Al1 Ba1 Pd2 (Pmmn, No. 59), (100) surface plane, 6.5 Å film by SevenNet-l3i5 (machine-learned potential) → surface energy 0.65 J/m²
PbSnO3 (C2/m), (100) surface, 18.8 Å film by revTPSS (remark: doubtful: it includes the strain energy of another functional's geometry) → surface energy 0.27 J/m²
Hg2 O3 Zn1 (Cmc21, No. 36), (100) surface plane, 5.3 Å film by PBEsol → surface energy 0.47 J/m²
Fe1 Pd8 (I4/mmm, No. 139), (110) surface plane, 11.6 Å film by PBEsol → surface energy 1.86 J/m²
Cd2 Hg2 S5 Zn1 (Cm, No. 8), (010) surface plane, 4.1 Å film by optB88-vdW (remark: doubtful: it includes the strain energy of another functional's geometry) → surface energy 0.41 J/m²
Mo1 V1 (Fd-3m, No. 227), (110) surface plane, 12.9 Å film by PBEsol → surface energy 3.01 J/m²
Ga1 Ti3 (Pm-3m, No. 221), (111) surface plane, 6.9 Å film by PBEsol → surface energy 2.13 J/m²
Rh2Pt (I4/mmm), (100) surface, 4.1 Å film by PBEsol → surface energy 2.69 J/m²
perovskite CaRuO3, (001) surface plane, 5.3 Å film by HSE06 (remark: doubtful: it includes the strain energy of another functional's geometry) → surface energy 1.24 J/m²
Pt3 Sn1 (P63/mmc, No. 194), (0001) surface plane, 4.6 Å film by HSE12s (remark: doubtful: it includes the strain energy of another functional's geometry) → surface energy 1.31 J/m²
N1 Ti3 Zn1 (P63/mmc, No. 194), (10-10) surface plane, 14.7 Å film by r2SCAN → surface energy 2.14 J/m²
Ge1 Si1 Ti1 (Fdd2, No. 43), (010) surface plane, 4.3 Å film by PBEsol → surface energy 1.77 J/m²
CaMgAu2 (R-3m), (11-20) surface, 9.3 Å film by PET-MAD-S 1.6 (machine-learned potential) → surface energy 0.89 J/m²
Ca3Y (P4/nmm), (001) surface, 21.5 Å film by r2SCAN+SOC (remark: doubtful: it includes the strain energy of another functional's geometry) → surface energy 0.50 J/m²
Ag1 Te2 Zn1 (I-42d, No. 122), (110) surface plane, 6.6 Å film by PBEsol → surface energy 0.39 J/m²
Ag1 Pd5 (P4/mmm, No. 123), (101) surface plane, 10.7 Å film by MS1 (remark: doubtful: it includes the strain energy of another functional's geometry) → surface energy 1.55 J/m²
Al1 La2 Mg1 (Fm-3m, No. 225), (110) surface plane, 13.5 Å film by HSE06 (remark: doubtful: it includes the strain energy of another functional's geometry) → surface energy 0.92 J/m²
Co2 Ni1 Ru3 (P3m1, No. 156), (11-20) surface plane, 3.9 Å film by LDA (remark: doubtful: it includes the strain energy of another functional's geometry) → surface energy 3.59 J/m²
Ni2AlP (P21/c), (010) surface, 5.4 Å film by PBEsol → surface energy 1.59 J/m²
Au1 Zn1 Zr2 (P4/mmm, No. 123), (110) surface plane, 6.6 Å film by PET-MAD-S 1.6 (machine-learned potential) → surface energy 1.69 J/m²
Co3 Si1 Ta2 (P63/mmc, No. 194), (10-10) surface plane, 8.3 Å film by MACE-MPA-0 (machine-learned potential) → surface energy 2.93 J/m²
Ag2 Sn1 (I4/mmm, No. 139), (100) surface plane, 7.3 Å film by r2SCAN+SOC (remark: doubtful: it includes the strain energy of another functional's geometry) → surface energy 0.70 J/m²
ordered MgIn0.8Al0.2 (P4/mmm, No. 123), (110) surface plane, 4.5 Å film by MS-PBEl (remark: doubtful: it includes the strain energy of another functional's geometry) → surface energy 0.67 J/m²
Cs2 Mo1 O2 S2 (C2/c, No. 15), (001) surface plane, 8.7 Å film by HSE06 → surface energy 0.10 J/m²